Calculated properties

crystal & symmetry & system & theory & result & measured \\
\hline
Mo$_{5}$B$_{6}$ & No. 65 & vanadium incorporated on the Mo sublattice (site 1 of 3), 20% V & PBEsol & density of states within about 0.4 eV of the Fermi level 0.411 states/eV per atom & - \\
rammelsbergite (nickel diarsenide) & No. 58 & (100) surface, 4.7 Å film & r2SCAN & calculated band gap 0.00 eV & bulk NiAs2 (β, rammelsbergite, marcasite type, Pnnm): band gap = 0.05 eV (ceramic, thermal gap, approximate, from data at 400-500 K, resistivity vs temperature) \\
thallium pyrovanadate (Tl$_{4}$V$_{2}$O$_{7}$) & No. 164 & (10$\bar{1}$0) surface, 15.8 Å film & PBE & surface energy 0.17 J/m2 & - \\
Ti$_{2}$N$_{2}$FBr & No. 25 & 2D sheet, 1 layer & PBE+D3(BJ) & calculated band gap 0.60 eV & - \\